At the DFT-PBEsol level, a CuInP2Se6 monolayer with the CuInP2S6 prototype structure (biaxial strain ε = -4%, zero polar displacement, lattice fixed to that of the polar phase) (remark: not checked against measurements; it has no polar well) shows an energy relative to the polar form of -0.01 meV per 10-atom cell.

According to DFT-r2SCAN, a CuSbP2Se6 monolayer with the CuInP2S6 prototype structure (PE phase, fully optimized cell) (remark: not checked against measurements) has an energy relative to the polar form of 145.22 meV per 10-atom cell.

According to DFT-PBEsol, a CuInP2S6-type monolayer of AgGaP2S6 (in a form with no polar shift, on its own relaxed lattice) (remark: not checked against measurements; it has no polar well) has an energy relative to the polar form of 0.0 meV per 10-atom cell.

At the r²SCAN+rVV10 level, a CuAlP2S6 monolayer with the CuInP2S6 prototype structure (in a form with the mobile ion in the middle plane, moved towards the other metal, on the polar form's lattice) (remark: not checked against measurements) shows an energy relative to the polar form of 167.53 meV per 10-atom cell.